{"formula": "Ag2BaGeAs", "sg": "I4mm", "xc": "r²SCAN", "average interband dielectric loss factor ε″ over the 800–2500 nm band": 9.4}
{"formula": "AcNiSn2", "sg": "Cmcm", "xc": "r²SCAN", "average interband dielectric loss factor ε″ over the 800–2500 nm band": 23}
{"formula": "thorium nickel telluride (Th2Ni2Te)", "sg": "C2/m", "xc": "r²SCAN", "average interband dielectric loss factor ε″ over the 800–2500 nm band": 29}
{"formula": "TiRuPt intermetallic", "sg": "Amm2", "xc": "r²SCAN", "average interband dielectric loss factor ε″ over the 800–2500 nm band": 40}
{"formula": "HoVB4", "sg": "Pbam", "xc": "r²SCAN", "average interband dielectric loss factor ε″ over the 800–2500 nm band": 27}
{"formula": "yttrium palladium phosphide (Y2Pd4P3)", "sg": "I-4m2", "xc": "r²SCAN", "average interband dielectric loss factor ε″ over the 800–2500 nm band": 24}
{"formula": "palladium zinc arsenide (Pd8Zn3As2)", "sg": "Cmmm", "xc": "r²SCAN", "average interband dielectric loss factor ε″ over the 800–2500 nm band": 49}
{"formula": "YCoRuP2", "sg": "I-4m2", "xc": "r²SCAN", "average interband dielectric loss factor ε″ over the 800–2500 nm band": 29}
{"formula": "copper telluride (Cu3Te2)", "sg": "P-42_1m", "xc": "r²SCAN", "average interband dielectric loss factor ε″ over the 800–2500 nm band": 15}
{"formula": "strontium lanthanum platinum phosphide (SrLaPt2P2)", "sg": "P6_3/mmc", "xc": "r²SCAN", "average interband dielectric loss factor ε″ over the 800–2500 nm band": 18}
{"formula": "barium scandium antimonide (BaSc2Sb2)", "sg": "I4/mmm", "xc": "r2SCAN+rVV10", "average interband dielectric loss factor ε″ over the 800–2500 nm band": 5.2}
{"formula": "FeN2Se2", "sg": "C2/m", "xc": "r2SCAN+rVV10", "average interband dielectric loss factor ε″ over the 800–2500 nm band": 9.5}
{"formula": "Sc3Zn2Ga", "sg": "P-3m1", "xc": "r²SCAN", "average interband dielectric loss factor ε″ over the 800–2500 nm band": 11}
{"formula": "Hf2TaSi2", "sg": "P4/mbm", "xc": "r²SCAN", "average interband dielectric loss factor ε″ over the 800–2500 nm band": 31}
{"formula": "Y3MgZn4 intermetallic", "sg": "R-3m", "xc": "r²SCAN", "average interband dielectric loss factor ε″ over the 800–2500 nm band": 29}
{"formula": "Ca2Au17 intermetallic", "sg": "R-3m", "xc": "r²SCAN", "average interband dielectric loss factor ε″ over the 800–2500 nm band": 44}
{"formula": "Cu7AgAu4 intermetallic", "sg": "C2/m", "xc": "r²SCAN", "average interband dielectric loss factor ε″ over the 800–2500 nm band": 40}
{"formula": "Sc4CuZn2Al intermetallic", "sg": "R-3m", "xc": "r²SCAN", "average interband dielectric loss factor ε″ over the 800–2500 nm band": 15}
{"formula": "hafnium zirconium carbide (Hf5ZrC4)", "sg": "C2/m", "xc": "r²SCAN", "average interband dielectric loss factor ε″ over the 800–2500 nm band": 28}
{"formula": "palladium silicide (Pd4Si)", "sg": "Cmmm", "xc": "r²SCAN", "average interband dielectric loss factor ε″ over the 800–2500 nm band": 27}
{"formula": "Rh2SnSb", "sg": "Pmn21", "xc": "r²SCAN", "average interband dielectric loss factor ε″ over the 800–2500 nm band": 19}
{"formula": "LaHf2Rh2 intermetallic", "sg": "I4/mmm", "xc": "r²SCAN", "average interband dielectric loss factor ε″ over the 800–2500 nm band": 29}
{"formula": "CaAg4Au8 intermetallic", "sg": "I4/mmm", "xc": "r²SCAN", "average interband dielectric loss factor ε″ over the 800–2500 nm band": 50}
{"formula": "thorium iridium boride (ThIr3B2)", "sg": "P6/mmm", "xc": "r²SCAN", "average interband dielectric loss factor ε″ over the 800–2500 nm band": 24}